{"formula": "Pd3Pt5Ag", "sg": "Imm2", "xc": "r2SCAN", "density of states N(E) averaged over approximately EF ± 0.4 eV [states/eV per atom]": 1.366, "highest Γ-point phonon frequency of the simulation cell [cm⁻¹]": 195.0, "energy of mixing ΔE_mix (reference states: Pt8Ag and Pd8Ag, both in space group I4/mmm) [meV/atom]": -18.64}
{"formula": "Na2CaMgAs2", "sg": "P-4m2", "xc": "PET-OMat-S (machine-learned potential)", "lowest zone-center optical phonon frequency (negative if imaginary) [cm⁻¹]": 18.50}
{"formula": "TiAu4Al3", "sg": "P4/mmm", "xc": "PBEsol", "remark": "without LO-TO splitting", "highest phonon wavenumber at q = 0 (without LO–TO splitting) [cm⁻¹]": 283}
{"formula": "MgRh5", "sg": "R32", "case": "+2.4% biaxial strain in the (0001) plane", "xc": "r2SCAN", "calculated energy gap [eV]": 0.00}
{"formula": "Ta4N2PAs", "sg": "P-6m2", "xc": "MACE-MPA-0 (machine-learned potential)", "elastic stiffness coefficient c44 [GPa]": 142.6, "VRH Poisson's ratio": 0.344, "polycrystalline longitudinal sound velocity [km/s]": 5.412, "aggregate shear-wave velocity VS [km/s]": 2.638, "Debye temperature derived from elastic moduli [K]": 371.6}
{"formula": "HfAg3S4", "sg": "P-43m", "xc": "r2SCAN", "lowest zone-center optical phonon frequency (negative if imaginary) [cm⁻¹]": 32.82}
{"formula": "TaCu2Al", "sg": "P4/mmm", "xc": "MS2", "remark": "doubtful: it includes the strain energy of another functional's geometry", "formation energy [eV per atom]": -0.12}
{"formula": "Nb4CN", "sg": "I-4m2", "xc": "PBEsol", "incompressibility [GPa]": 214}